- TaNi3 [#223], Ti replacing Ta, site fraction 1/8: r2SCAN+SOC DOS within ~0.4 eV of EF 0.853 states/eV per atom
- Cd2Al7GeAs8S2 [Cm], far pair: TM (remark: doubtful) total spin moment per cell 0.170 Bohr magnetons, largest on-site spin moment 0.047 Bohr magnetons
- VNi6Si [#123], neutral Ni antisite on the Si site, 32-atom supercell, referenced to the pure elements: r2SCAN+rVV10 (remark: doubtful: it includes the strain energy of another functional's geometry) formation energy E_f 1.59 eV
- Rb2AuCuTe2, (100) slab, approximately 8 Å thick, indexed in the unit cell of the ordered structure: PBEsol theoretical VBM–CBM gap 1.30 eV